{"formula": "Ca2PbI6", "sg": "P-31m", "case": "sheet, 2 layers", "xc": "vdW-DF3-opt1", "ionization energy [eV]": 6.60}
{"formula": "ordered GaAs₀.₅Sb₀.₅(100) surface", "sg": "Pmn2₁, No. 31", "case": "10.4 Å film", "xc": "hybrid DFT (HSE06)", "ionization energy [eV]": 5.09}
{"formula": "SrCaNi₃(112̄0) surface", "sg": "P3m1, No. 156", "case": "8.0 Å film", "xc": "DFT (r2SCAN)", "surface energy γ [J/m^2]": 1.05}
{"formula": "AuSn", "sg": "Pnma", "case": "(100) surface, 17.3 Å film", "xc": "hybrid DFT (HSE06)", "remark": "doubtful: it includes the strain energy of another functional's geometry", "surface energy γ [J/m^2]": 0.68}
{"formula": "BaNiGe₂(112̄0) surface", "sg": "R3̄m, No. 166", "case": "6.1 Å film", "xc": "hybrid DFT (HSE06)", "theoretical bandgap energy [eV]": 0.00}
{"formula": "SrAuSbTe₃(010) surface", "sg": "P2₁/m, No. 11", "case": "11.0 Å film", "xc": "rSCAN", "theoretical bandgap energy [eV]": 0.94}
{"formula": "Co₂PtNi₃(010) surface", "sg": "Amm2, No. 38", "case": "5.1 Å film", "xc": "DFT (r2SCAN)", "DOS within ~0.2 eV of E_F [states/eV per atom]": 0.857, "spin polarization near E_F [%]": -67.47, "largest local magnetic moment (spin contribution) [μ_B]": 2.224}
{"formula": "Ag2Cu2Al", "sg": "P3m1", "case": "Au substituting for Cu (site 4 of 4), 6.25% Au", "xc": "HISS", "DOS within ~0.4 eV of E_F [states/eV per atom]": 0.214}